Simulation summary

amorphous In-Ga-Zn oxide (In:Ga:Zn = 1:1:2), O atom (bonded to 2 In and 2 Zn; 3.18 Å from the defect) at interstitial H (charge -1; as a hydroxyl; nearest metals Zn at 2.4 Å, Ga at 2.6 Å, Ga at 2.7 Å, Zn at 3.0 Å and Ga at 3.0 Å) | DFT-r2SCAN (remark: such values missed their lab check; a learned potential made the glass; metals trap two of the electrons, and in HSE06 such forms are almost never as stable as charge +1; the sign means little, as η is near 1) | nuclear quadrupole coupling constant C_Q of ¹⁷O -2.05 MHz | η (EFG) 0.93
OCH(O)NCHO* fragmentation step giving NCHO* + HCOO* on an Cu(111) slab | r²SCAN+rVV10//rev-vdW-DF2 (remark: the same calculation in rev-vdW-DF2 missed its lab check) | intrinsic activation energy of the surface step, from the adsorbed reactant 0.53 eV
isolated system of one neutral scandium atom and one neutral copper atom, lowest electronic state found, relative to the separated-atom limit | scalar-relativistic PBE0 (remark: not checked against measurements) | interaction energy ΔE<sub>int</sub> at 0.2 Å 11223.9 eV | interaction energy ΔE<sub>int</sub> at 0.25 Å 6836.8 eV | interaction energy ΔE<sub>int</sub> at 0.3 Å 4389.4 eV | interaction energy ΔE<sub>int</sub> at 0.35 Å 2971.1 eV | interaction energy ΔE<sub>int</sub> at 0.4 Å 2106.2 eV | interaction energy ΔE<sub>int</sub> at 0.45 Å 1537.7 eV
F solute occupying an interstitial site at a Σ75 (3 -4 0)/(2 -11 10) asymmetric boundary in bcc Mo, θ = 52.2°, site no. 1 of 129 in order of increasing energy from a machine-learning potential, 0.67 solutes per nm² | LAK + Landauer transport (remark: the same calculation in r2SCAN missed its lab check on pure metals' clean boundaries) | increase in resistance-area product over the clean boundary 0.019 fΩ m² | resistance-area product 1.02 fΩ m² | average reflection probability R for electrons incident from the (3 -4 0) grain 54.0 % | average reflection probability R for electrons incident from the (2 -11 10) grain 53.3 % | Landauer conductance per unit area 0.5268 ×10¹⁵ S/m²
amorphous 4:2:3 indium-gallium-zinc oxide, 24 Zn atoms, defect-free, melt-quenched sample 1 | LAK on r²SCAN geometries (remark: such values missed their lab check; a learned potential made the glass) | mean abs(C_Q) of Zn-67 over all sites 19.9 MHz | average absolute ⁶⁷Zn NQCC (C_Q) across the 18 sites bonded to 4 O atoms 19.8 MHz | average absolute ⁶⁷Zn NQCC (C_Q) across the 5 sites bonded to 5 O atoms 13.7 MHz
isolated slab with 6 metal-atom layers built from bulk P21/c Hf<sub>0.5</sub>Zr<sub>0.5</sub>O<sub>2</sub> in the (100) orientation, alternating Hf/Zr layers, coverage of 4 H<sub>2</sub>O per 27 Å² surface cell on each side | r²SCAN+rVV10 (remark: not checked against measurements; some molecules are loosely bound and turn easily; sensitive to the arrangement of H) | mean Bader charge of H2O bound to no cations (at the face with the higher vacuum level) 0.00 e
[Sn(C<sub>2</sub>O<sub>4</sub>)(OH)<sub>2</sub>]²⁻ in aqueous solution, distorted seesaw, singlet, ligand bound by 2 carboxyl O; ligand, in any protonation state: oxalate | ωB97M-V/SMD//B3LYP-D4 with no outer waters | highest occupied MO energy -8.277 eV | lowest virtual orbital energy ε<sub>L</sub> (possibly a diffuse state) 1.025 eV | implicit solvation energy -832.6 kJ/mol | dipole moment (origin at the center of mass) 14.96 D
H<sub>2</sub> adsorbed on F-terminated Si(100)-(2×1) with one F per dimer atom, adsorbed without dissociation, 0.85/nm² | r²SCAN+rVV10 | min. nonbonded d(H···F), H in adsorbate, F in surface 2.63 angstrom | largest change in H-H bond length on adsorption 0.003 angstrom
(111)-oriented bixbyite Y<sub>2</sub>O<sub>3</sub> with a clean surface, reaction Y(acac)3* + 3 H* (on O) → Y vacancy holding 3 H + Y(acac)3(g) at a top Y atom (originally bonded to 5 O), cell area 1.94 nm² | r²SCAN+rVV10 (remark: not checked against measurements; a state may be metastable) | energy to desorb the etch product 5.75 eV
the gas-phase dissociative electron attachment e⁻ + BH2(OiPr) → BH(OiPr) + H⁻ | PBE0-D3(BJ)//ωB97X-D3(BJ) (remark: not checked against measurements) | minimum energy thermochemically required for the reaction at 0 K 3.66 eV
interstitial Te inside the layer in free-standing monolayer GaTe | DFT-HSE06 | stable defect charge q (E<sub>F</sub> = midgap) 0.00 e | only stable charge state 0.00 e
cleavage of the Si–O bond by aqueous F⁻ in the SiF<sub>3</sub>-OSi(OH)<sub>3</sub> cluster model of SiO<sub>2</sub>, 3 added explicit waters, c(etchant) = 1 mol/L, along the associative path | LC-ωPBE-D3(BJ)/SMD//B3LYP-D4 (remark: this method missed its lab check) | ΔG of the reactant complex vs. separated reactants (25 °C) 21.6 kJ/mol | free energy of intermediate 1 (adduct) at 25 °C with respect to the separated reactants -35.9 kJ/mol | ΔG<sub>TS2</sub> relative to the free reactants (Si-O bond forming, T = 25 °C) -5.7 kJ/mol | relative Gibbs energy of the adduct INT2 (25 °C, separated reactants as zero) -26.0 kJ/mol | ΔG(TS3, 3 H transfers) vs. separated reactants at 25 °C 2.0 kJ/mol | free energy of adduct intermediate IM3 with respect to the isolated reactants at 25 °C -7.2 kJ/mol
hydroxylated monoclinic ZrO2(-111), with 4.5 bridging OH per nm², surface Zr atom (bonded to 6 O, and to F of the adsorbate; 1.5 Å below the adsorbate-free surface's top heavy atom) beside reacted XeF2 (split into Xe (with no bond to the surface) and 2 × F (on Zr)), coverage 0.75 per nm² | HSE06 ΔSCF on r²SCAN+rVV10 geometries (remark: its lab check passed, but had no case like this; other products may be lower; less sure for a transition metal in a compound) | E<sub>B</sub>(Zr 3d5/2) − E<sub>B</sub>(substrate Zr 3d5/2) -0.13 eV
3C-carborundum [F-43m], Ni substituting for Si, charge state -1, 3 unpaired electrons | DFT-HSE06 (remark: its small supercell probably lowers the symmetry; from a small supercell, whose images affect the defect strongly) | Ni-C bond length (4 nearest C atoms) 1.97 angstrom | Ni–C stretching force constant for the 4 nearest C neighbors 7.0 eV/Å²
bare β-Si3N4(0001), reaction GaMe3 → GaMe2* + Me* (dissociative adsorption), simulation cell of area 1.50 nm² | r²SCAN+rVV10 | zero-point correction to the reaction energy (from the separated reactants to the product) 0.10 eV
zinc-blende AlAs [F-43m], Ti on Al's site, charge +1, no free-carrier scattering, 1e20 defects/cm³ | r²SCAN + T-matrix and Boltzmann transport (remark: this method missed its lab check on dopants that give free carriers; the defect's scattering is probably a little low) | reduction in lattice thermal conductivity at 300 K 55 % | 1/κ<sub>defective</sub> − 1/κ<sub>pristine</sub> at 300 K 12 m K/kW